First-principles data

[optB88-vdW] tetragonal MgTiZn2 [P4/mmm], Hg incorporated on the Zn sublattice, on 1 of 16 sublattice sites (remark: doubtful: it includes the strain energy of another functional's geometry): substitution energy = 0.31 eV
[MACE-MPA-0 (machine-learned potential)] Ti5Si4 [P41212], Sb substituting for Si (site 2 of 2), 1 in 16: substitution energy = 1.09 eV
[HSE06] monoclinic Br2ClCs4H [P2/m], I incorporated on the Br sublattice (site 2 of 2), on 1 of 8 sublattice sites: substitution energy = 0.46 eV
[r2SCAN] monoclinic S3Ti [P21/m], Lu incorporated on the Ti sublattice, on 1 of 8 sublattice sites (remark: doubtful: it includes the strain energy of another functional's geometry): substitution energy = -0.27 eV